At the r2SCAN level, Co₅Si₂ (space group C2/m) shows an area of the smallest cell lattice-matched to silicon (111) to within 2% of 116 Å² and a misfit strain for the best simple lattice match to Si(111) of 8.7 %.